First-principles data

Task: estimate the r²SCAN result for a Ga atom (bonded to 4 O and 1 H; to 4 O without the defect; 1.75 Å from the defect) at interstitial H (charge -1; as H on metal; nearest metals Ga at 1.7 Å, Ga at 1.8 Å, Ga at 2.7 Å, Ga at 2.9 Å and Zn at 3.2 Å) in amorphous In-Ga-Zn-O (In:Ga:Zn = 1:4:1) (remark: not checked against measurements; a learned potential made the glass; usually not the lowest form at this charge; without the cell's charged background, about 0.2 eV higher per unit of positive charge; with the core hole its sign may differ).
Answer: initial-state Ga 1s binding-energy shift (relative to its element's mean in the defect-free film) -0.27 eV and initial-state Ga 1s binding-energy shift (relative to the same atom without the defect) -0.30 eV

Task: estimate the r²SCAN result for a Ga atom (bonded to 4 O; to 5 O without the defect; 2.28 Å from the defect) at an O vacancy (charge +2; the missing O was bonded to 1 In, 2 Ga and 1 Zn; nearest metals In at 2.2 Å, Ga at 2.3 Å, Ga at 2.3 Å, Zn at 2.4 Å and Ga at 3.2 Å) in amorphous In-Ga-Zn oxide (In:Ga:Zn = 1:2:1) (remark: not checked against measurements; a learned potential made the glass; includes a lasting rearrangement of the glass; without the cell's charged background, about 0.2 eV higher per unit of positive charge; with the core hole its sign may differ).
Answer: initial-state Ga 1s binding-energy shift (relative to its element's mean in the defect-free film) 0.66 eV and initial-state Ga 1s binding-energy shift (relative to the same atom without the defect) 0.25 eV

Q: What does r²SCAN give for a Ga atom (bonded to 4 O; to 5 O without the defect; 2.75 Å from the defect) at interstitial H (charge -1; as a hydroxyl; nearest metals Ga at 2.5 Å, Zn at 2.6 Å, Zn at 2.7 Å, Ga at 2.7 Å and Ga at 3.6 Å) in amorphous Ga-Zn oxide (Ga:Zn = 1:1) (remark: not checked against measurements; a learned potential made the glass; metals trap two of the electrons; includes a lasting rearrangement of the glass; without the cell's charged background, about 0.2 eV higher per unit of positive charge; with the core hole its sign may differ)?
A: The initial-state Ga 1s binding-energy shift (relative to its element's mean in the defect-free film) is 0.31 eV and the initial-state Ga 1s binding-energy shift (relative to the same atom without the defect) is 0.60 eV.

Task: estimate the r²SCAN result for a Ga atom (bonded to 3 O and 1 H; to 4 O without the defect; 1.69 Å from the defect) at an O vacancy holding one H (charge +1; as H on metal; the missing O was bonded to 3 Ga; nearest metals Ga at 1.7 Å, Ga at 1.8 Å, Ga at 2.6 Å, Ga at 3.3 Å and Ga at 3.4 Å) in amorphous GaZnO_x (Ga/Zn = 5/1) (remark: not checked against measurements; a learned potential made the glass; includes a lasting rearrangement of the glass; without the cell's charged background, about 0.2 eV higher per unit of positive charge; with the core hole its sign may differ).
Answer: initial-state Ga 1s binding-energy shift (relative to its element's mean in the defect-free film) 0.95 eV and initial-state Ga 1s binding-energy shift (relative to the same atom without the defect) 0.82 eV

Q: What does r²SCAN give for a Ga atom (bonded to 4 O; 2.84 Å from the defect) at an O vacancy holding one H (charge -1; as H on metal; the missing O was bonded to 1 In and 2 Ga; nearest metals Ga at 1.3 Å, Ga at 1.8 Å, In at 2.4 Å, Ga at 3.1 Å and Ga at 3.6 Å) in amorphous InGaO_x (In/Ga = 1/5) (remark: not checked against measurements; a learned potential made the glass; the structure isn't a minimum in HSE06; it may ionize in a larger cell; metals trap two of the electrons, and in HSE06 such forms are almost never as stable as charge +1; without the cell's charged background, about 0.2 eV higher per unit of positive charge; with the core hole its sign may differ)?
A: The initial-state Ga 1s binding-energy shift (relative to its element's mean in the defect-free film) is -0.39 eV and the initial-state Ga 1s binding-energy shift (relative to the same atom without the defect) is -0.17 eV.

Q: What does r²SCAN give for a Ga atom (bonded to 4 O; 3.13 Å from the defect) at an O vacancy (charge +2; the missing O was bonded to 1 In and 1 Ga; nearest metals In at 2.3 Å, Zn at 2.9 Å, Ga at 3.1 Å, In at 3.2 Å and In at 3.3 Å) in a-InGaZnO4 (cooling rate 3 K/ps) (remark: not checked against measurements; a learned potential made the glass; includes a lasting rearrangement of the glass; without the cell's charged background, about 0.2 eV higher per unit of positive charge; with the core hole its sign may differ)?
A: The initial-state Ga 1s binding-energy shift (relative to its element's mean in the defect-free film) is 0.24 eV and the initial-state Ga 1s binding-energy shift (relative to the same atom without the defect) is 0.43 eV.

Q: What does r²SCAN give for a Ga atom (bonded to 4 O; 2.08 Å from the defect) at an O vacancy with one H 3.9 Å away (charge -1; as H on metal; the missing O was bonded to 1 In, 2 Ga and 1 Zn; the metals nearest to the vacant site are Zn at 1.5 Å, Ga at 1.8 Å, Ga at 2.1 Å, Zn at 2.6 Å and In at 3.6 Å) in amorphous In-Ga-Zn-O (In:Ga:Zn = 2:3:1) (remark: not checked against measurements; a learned potential made the glass; metals trap two of the electrons, and in HSE06 such forms are almost never as stable as charge +1; without the cell's charged background, about 0.2 eV higher per unit of positive charge; with the core hole its sign may differ)?
A: The initial-state Ga 1s binding-energy shift (relative to its element's mean in the defect-free film) is -0.12 eV and the initial-state Ga 1s binding-energy shift (relative to the same atom without the defect) is -0.23 eV.

Q: What does r²SCAN give for a Ga atom (bonded to 4 O; 2.76 Å from the defect) at interstitial H (charge -1; as H on metal; nearest metals Ga at 1.6 Å, Ga at 1.8 Å, Ga at 2.8 Å, Ga at 2.9 Å and Ga at 3.0 Å) in glassy Ga2O3 (remark: not checked against measurements; a learned potential made the glass; usually not the lowest form at this charge; without the cell's charged background, about 0.2 eV higher per unit of positive charge; with the core hole its sign may differ)?
A: The initial-state Ga 1s binding-energy shift (relative to its element's mean in the defect-free film) is -0.06 eV and the initial-state Ga 1s binding-energy shift (relative to the same atom without the defect) is -0.27 eV.

Task: estimate the r²SCAN result for a Ga atom (bonded to 4 O; 3.00 Å from the defect) at interstitial H (charge +1; as a hydroxyl; nearest metals Zn at 2.4 Å, In at 2.6 Å, In at 2.7 Å, Zn at 2.9 Å and Zn at 3.0 Å) in amorphous In-Ga-Zn-O (In:Ga:Zn = 1:1:2) (remark: not checked against measurements; a learned potential made the glass; without the cell's charged background, about 0.2 eV higher per unit of positive charge; with the core hole its sign may differ).
Answer: initial-state Ga 1s binding-energy shift (relative to its element's mean in the defect-free film) 0.01 eV and initial-state Ga 1s binding-energy shift (relative to the same atom without the defect) 0.09 eV